DFT results

ordered CdGa4P4Se0.5S0.5 (Pm, No. 6) | SCAN (remark: doubtful: it includes the strain energy of another functional's geometry) | energy of mixing from CdGa4P4S and CdGa4P4Se in the R3m structure 0.193 meV/atom